Simulation summary

[DD-RSH-CAM] rhombohedral Bi2Se3 (space group R-3m), interstitial Pt: nearest-neighbour distance d_NN of Pt (neighbour: Se), charge +4 = 2.55 Å, nearest-neighbour distance d_NN of Pt (neighbour: Se), charge +3 = 2.54 Å, nearest-neighbour distance d_NN of Pt (neighbour: Se), charge +2 = 2.53 Å, nearest-neighbour distance d_NN of Pt (neighbour: Se), charge 0 = 2.38 Å